ScNbRu2 in Pmma by r2SCAN -> resistivity–mean free path product along the worst axis 25.3 ×10⁻¹⁶ Ω m²
Sr$_2$CaAl in P4/mmm by r2SCAN -> calculated E$_{gap}$ 0.00 eV
Y$_5$Mg$_4$In in P4/mmm by r2SCAN -> V$_{zz}$(In) -6.62 ×10²¹ V/m², η$_Q$(In) 0.00, In quadrupolar coupling constant C$_Q$ (absolute value) 124 MHz, In NQR frequency ν$_{NQR}$ (highest line) 20.6 MHz
Sc$_2$Hf$_2$C$_3$ in C2/m by r2SCAN -> average QTAIM charge of Sc 1.61 e, average QTAIM charge of Hf 1.65 e, average QTAIM charge of C -2.18 e
Tl$_2$Ge$_3$Br$_8$ in C2/m by HSE06 -> calculated E$_{gap}$ 2.89 eV
MgPd4Bi in C2/m by r2SCAN -> real part of the relative permittivity at 633 nm -7.5, imaginary part of the dielectric constant at a wavelength of 633 nm 15
Ac2PuO6 in Pnnm by r²SCAN+U -> saturation magnetisation μ_0M_s 0.13 T
SrRuRhGe$_2$ in I-4m2 by r2SCAN -> L* 72, colour parameter a* 4, CIELAB yellow-blue coordinate b* 0.00, CIELAB chroma C* 4